First-principles data

| formula | symmetry | theory | B_0 [GPa] |
|---|---|---|---|
| cubic HgBaKSb | F-43m | PET-OMat-S (machine-learned potential) | 21 |
| tetragonal TaZrAlO6 | P42nm | GGA-PBEsol | 220 |
| hexagonal Cu2Ta | P6/mmm | PET-OMat-S (machine-learned potential) | 170 |
| trigonal Zn3HgS3Se | P3m1 | PET-OMat-S (machine-learned potential) | 59 |
| orthorhombic RuLiO3 | Pnma | MACE-MPA-0 (machine-learned potential) | 133 |
| hexagonal PtHf6P2 | P-62m | GGA-PBEsol | 159 |
| cubic Mn2VAs | Fm-3m | PET-OMat-S (machine-learned potential) | 228 |
| orthorhombic Ga8P6AsSb | Amm2 | GGA-PBEsol | 77 |
| orthorhombic RuCo5TiTa | Pmm2 | SevenNet-0 (machine-learned potential) | 182 |
| tetragonal Ir2Cr2TiHf3 | I4mm | GGA-PBEsol | 185 |
| BaSrRhO3 | C2/m | GGA-PBEsol | 112 |
| orthorhombic Zn3TeS2 | Cmc21 | Stillinger-Weber (force field) | 86 |
| orthorhombic Sn8AgCu | C222 | GGA-PBEsol | 60 |
| monoclinic Bi4Ag4Pb3Ca | Cm | MACE-MPA-0 (machine-learned potential) | 38 |
| trigonal TlGeSbBr6 | P312 | PET-OMat-S (machine-learned potential) | 13 |
| tetragonal AuIr2Si2 | I4/mmm | GGA-PBEsol | 208 |
| Nb8Ru | I4/mmm | PET-OMat-S (machine-learned potential) | 187 |
| In3Ga2P2As3 | Cm | MACE-MPA-0 (machine-learned potential) | 61 |
| orthorhombic Zn2SiGeAs4 | Ama2 | SevenNet-l3i5 (machine-learned potential) | 58 |
| monoclinic La8Sb2Te4SeS | C2/m | PET-MAD-S 1.6 (machine-learned potential) | 58 |
| Ga2Te5 | C2/m | HSE06+D3(BJ) | 28 |
| tetragonal Zn3BeS4 | I-42m | GGA-PBEsol | 83 |
| monoclinic Ni8Ir2Fe | C2/m | GGA-PBEsol | 243 |
| tetragonal InLa5Se4 | I4/m | PET-OMat-S (machine-learned potential) | 56 |